Formula	System	Functional	Remark	ΔE$_{rxn}$ [eV]
4H-SiC(11$\bar{2}$0), otherwise H-terminated	reaction PH2* → PH* + H* (decomposition of an adsorbed fragment; the group's H moves to a surface C atom that is bonded to its site) at two bonded surface atoms (Si-PH2 and bare C), surface supercell of 1.07 nm²	ωB97M-V//r2SCAN+rVV10	not checked against measurements	-0.93